DFT results

Within WC, FePt6Zn (P4/mmm) is found to have a net magnetic moment of 0.50 μB per atom.
Within SCAN+rVV10, Pd2Co3Fe3 (P4mm) is found to have a net magnetic moment of 1.86 μB per atom.